Simulation summary

| formula | functional | remark | E°_red (vs. SHE) [V] |
|---|---|---|---|
| the aqueous half-reaction [WO2Cl2(OH)(H2O)]⁻ + H⁺ + e⁻ ⇌ [WOCl2(OH)2(H2O)]⁻ | PBE0-D3(BJ)/SMD//B3LYP-D4 with 12 explicit outer waters | the method's mean absolute error on like measurements is 0.19 V | -0.24 |
| aqueous [TiF2(OH)2(H2O)2]/[TiF2(OH)(H2O)3] couple, [TiF2(OH)2(H2O)2] + H⁺ + e⁻ ⇌ [TiF2(OH)(H2O)3] | PBE0-D3(BJ)/SMD//B3LYP-D4 with no outer waters | the same calculation in ωB97M-V/SMD missed its lab check; the method's mean absolute error on like measurements is 0.38 V | -0.36 |